According to PET-OMat-S (machine-learned potential), ordered Mg0.4Zn0.6S0.4Se0.6 (Imm2, No. 44) has a bulk modulus of 55 GPa. According to Hartree-Fock, FrRbMnF5 (Pmmm, No. 47) has a bulk modulus of 20 GPa. According to MACE-MPA-0 (machine-learned potential), Ce2SeH4 (R-3m, No. 166) has a bulk modulus of 64 GPa. According to GGA-PBEsol, InO (P41212) has a bulk modulus of 60 GPa. According to MACE-MPA-0 (machine-learned potential), Ag4Al (R-3m, No. 166) (at the lattice parameters of Ag4Sn) has a bulk modulus of 37 GPa. At the GGA-PBEsol level, Na3TaSe4 (I-42m, No. 121) shows a bulk modulus of 20 GPa. At the PET-OMat-S (machine-learned potential) level, PdNi3Au3In3 (P3m1) shows a bulk modulus of 111 GPa. According to GGA-PBEsol, MoMnFeZn (F-43m, No. 216) has a bulk modulus of 243 GPa. According to vdW-DF-cx, Sc2ZrPd (P4/mmm, No. 123) has a bulk modulus of 95 GPa. At the PET-MAD-S 1.6 (machine-learned potential) level, cesium hexafluorostannate (Fm-3m, No. 225) shows a bulk modulus of 18 GPa. At the GGA-PBEsol level, V2RhPt (P4/mmm, No. 123) shows a bulk modulus of 265 GPa. According to MACE-MPA-0 (machine-learned potential), ScCo2Ga4 (R-3m, No. 166) has a bulk modulus of 107 GPa. At the PET-OMat-S (machine-learned potential) level, MnCoPd2 (C2/m, No. 12) shows a bulk modulus of 139 GPa. At the EAM (force field) level, CoAu4Cu3 (P3m1, No. 156) shows a bulk modulus of 150 GPa. According to GGA-PBEsol, Zr3Pt4Sb4 (I-42m, No. 121) has a bulk modulus of 126 GPa. At the N12 level, MgCdBe2Te4 (P3m1) shows a bulk modulus of 41 GPa. At the GGA-PBEsol level, TiNbSb (Pnma, No. 62) shows a bulk modulus of 136 GPa. According to GGA-PBEsol, CTi2 (P-3m1, No. 164) has a bulk modulus of 141 GPa. According to GGA-PBEsol, Fe2AuCo2NiGa2 (P-4m2, No. 115) has a bulk modulus of 183 GPa. At the HSE level, Sb4N6Se (Pnnm, No. 58) shows a bulk modulus of 38 GPa. At the r²SCAN level, Pd2Al (C2/m) shows a bulk modulus of 174 GPa. According to PET-MAD-S 1.6 (machine-learned potential), GaB4N3P2 (R3m, No. 160) has a bulk modulus of 219 GPa. At the GGA-PBEsol level, UPt4Ag (F-43m, No. 216) shows a bulk modulus of 225 GPa. According to r²SCAN, TaZn3 (P-6m2, No. 187) has a bulk modulus of 119 GPa. At the MACE-MPA-0 (machine-learned potential) level, RuPt2AgAl4 (Pmmm) shows a bulk modulus of 171 GPa. According to GGA-PBEsol, MnFe2Si3 (Cmmm, No. 65) (at the lattice parameters of MnFe2Ge3) has a bulk modulus of 125 GPa. According to optB88-vdW, MnCo2In (Fm-3m) has a bulk modulus of 160 GPa. According to r²SCAN, Ru7Co (Fm-3m, No. 225) has a bulk modulus of 325 GPa. According to r²SCAN, La2SbTe (Cmme, No. 67) has a bulk modulus of 56 GPa. According to r²SCAN, CaMgAuSi2 (I-4m2, No. 119) has a bulk modulus of 81 GPa. According to PET-MAD-S 1.6 (machine-learned potential), LiCdAlTe3 (Cm, No. 8) has a bulk modulus of 31 GPa. According to GGA-PBEsol, Ru4NiGe5 (C2/m, No. 12) has a bulk modulus of 217 GPa.